First-principles data

Task: estimate the r2SCAN meta-GGA result for the (211) surface of Ru4Rh5 in I4/mmm.
Answer: work function Φ 4.59 eV

Q: What does r2SCAN meta-GGA give for a (103)-oriented surface of NdPd2Sn2 in P4/nmm?
A: The specific surface energy is 1.02 J m⁻².

Task: estimate the a photodiode's simulation (drift-diffusion, with HSE06's gap and AMSET on r²SCAN's bands) result for tetragonal chalcocite (copper(I) sulfide).
Answer: photodiode 3 dB bandwidth 40.67 GHz, bandwidth-efficiency product 39.82 GHz and saturation current density J_sat 7068.2 A/cm²

Task: estimate the r2SCAN meta-GGA result for U3Ni3Sn4 in I-43d.
Answer: mass density 10.78 g/cm3, formation energy with respect to competing phases -12 meV per atom, cohesive energy (E_coh) 4.70 eV atom⁻¹ and DOS(E_F) 0.95 per eV per atom

Task: estimate the Boltzmann equation in the hybrid HSE06 result for chromium dioxide in Pnma (temperature: 300) (remark: without scattering by spins).
Answer: direction-averaged lattice thermal conductivity κ_lat at 300 K from the HSE06 phonon BTE 24.47 W/mK, lattice contribution to the thermal conductivity at 300 K, minimized over direction (Boltzmann equation, HSE06 hybrid functional) 15.04 W/mK and ratio of maximum to minimum directional lattice thermal conductivity at 300 K from the Boltzmann transport equation with HSE06 2.69

Task: estimate the HSE06 hybrid DFT result for tristrontium aluminate in I4/mmm.
Answer: calculated minimum direct band gap 3.87 eV
Experiment gives Sr3Al2O6 (Pa-3) a band gap of 6.3 eV.

Task: estimate the r2SCAN meta-GGA result for a (121)-oriented surface of CaGeMgO4 olivine (remark: perhaps lowered by a distortion).
Answer: specific surface energy 1.22 J m⁻²

Task: estimate the r²SCAN+rVV10 result for RbS3SiTl in C2/m.
Answer: mass density 4.14 g/cm3, formation energy with respect to competing phases -7 meV per atom and cohesive energy (E_coh) 3.89 eV atom⁻¹